First-principles data

With r²SCAN-D4//ωB97X-D3(BJ), we obtain for the reaction AlOF(g) → AlO(g) + F(g) (remark: not checked against measurements) a bond cleavage energy at 0 K of 5.80 eV.
Calculations on gaseous GeCpCl3⁺ (doublet, cation of: trichloro(cyclopentadienyl)germane) with ωB97X-D3(BJ) yield an E$_{ZPE}$ of 2.401 eV.
With harmonic transition-state theory on r²SCAN+rVV10//rev-vdW-DF2, we obtain for the surface step H$_{2}$* + F* → HF* + H* over Al/Ir-terminated IrAl(110) (remark: the same calculation in rev-vdW-DF2 missed its lab check on barriers; only an estimate, as no saddle converged) a 200 °C forward rate constant per site at unit coverages, log10(k/s⁻¹) of 12.8, a 300 °C forward rate constant per site at unit coverages, log10(k/s⁻¹) of 12.4, a 400 °C forward rate constant per site at unit coverages, log10(k/s⁻¹) of 12.1 and a log₁₀(k_−1/s⁻¹), reverse step, per site with θ = 1 for each reacting adsorbate, T = 300 °C of 11.6.
With ωB97X-D3(BJ), we obtain for the first-order saddle point on the gas-phase potential energy surface for SiCl$_{3}$(CH$_{2}$CH$_{2}$CH$_{3}$) + SiF(OH)(OSiH$_{3}$)$_{2}$ → SiCl$_{2}$(CH$_{2}$CH$_{2}$CH$_{3}$)(OSiF(OSiH$_{3}$)$_{2}$) + HCl (singlet path; second reactant: a molecular model of a silanol beside a fluoride; surface modeled: silica) an absolute frequency of the imaginary mode of 246 cm-1 and a sum of Hirshfeld atomic charges Σq over the fragment from reactant 1 of -0.08 e.